{"compound": "La3NdSi4O5N6", "space_group": "P213", "method": "DFT-r2SCAN", "ΔE vs. competing phases [meV per atom]": 29}
{"compound": "HfMoPbTa", "space_group": "No. 12", "method": "DFT-r2SCAN", "remark": "with spin-orbit coupling", "ΔE vs. competing phases [meV per atom]": 76}
{"compound": "Au4Ca2K", "space_group": "No. 139", "method": "DFT-r2SCAN", "remark": "with spin-orbit coupling", "ΔE vs. competing phases [meV per atom]": 64}
{"compound": "AcFO31Rb32Ti7", "space_group": "No. 1", "method": "r²SCANh", "ΔE vs. competing phases [meV per atom]": 20}
{"compound": "N2TeZr2", "space_group": "No. 139", "method": "r²SCAN+rVV10", "ΔE vs. competing phases [meV per atom]": 76}
{"compound": "Bi8Rh5", "space_group": "No. 2", "method": "r²SCAN+rVV10", "ΔE vs. competing phases [meV per atom]": 35, "total DOS at the Fermi energy [per eV per atom]": 0.52}
{"compound": "CaTe2Tl2", "space_group": "No. 166", "method": "r²SCAN+rVV10", "ΔE vs. competing phases [meV per atom]": 35}
{"compound": "Nb4Pt4In3Ga", "space_group": "P-43m", "method": "r²SCAN+rVV10", "ΔE vs. competing phases [meV per atom]": 44}
{"compound": "Ir2Ta", "space_group": "No. 62", "method": "DFT-r2SCAN", "ΔE vs. competing phases [meV per atom]": 44, "total DOS at the Fermi energy [per eV per atom]": 0.48}
{"compound": "As6AuPd2", "space_group": "No. 29", "method": "DFT-r2SCAN", "ΔE vs. competing phases [meV per atom]": 15, "total DOS at the Fermi energy [per eV per atom]": 0.25}
{"compound": "Al5C20N4PSi18", "space_group": "No. 6", "method": "HSEsol", "ΔE vs. competing phases [meV per atom]": 46}
{"compound": "Bi5HfO7(NO3)4F", "space_group": "P1", "method": "optB86b-vdW", "remark": "with spin-orbit coupling", "ΔE vs. competing phases [meV per atom]": 41}
{"compound": "Cu2O4Tl", "space_group": "No. 88", "method": "r²SCAN+U+rVV10", "ΔE vs. competing phases [meV per atom]": 1}
{"compound": "HgOS", "space_group": "No. 4", "method": "r²SCAN+rVV10", "ΔE vs. competing phases [meV per atom]": 32}
{"compound": "CsHf8Nb8Sb9Si16Te7", "space_group": "No. 8", "method": "r²SCAN+rVV10", "ΔE vs. competing phases [meV per atom]": 50, "total DOS at the Fermi energy [per eV per atom]": 0.22}
{"compound": "In8Mg8Ni7Rh8Ru", "space_group": "No. 119", "method": "DFT-r2SCAN", "ΔE vs. competing phases [meV per atom]": 16, "total DOS at the Fermi energy [per eV per atom]": 0.26}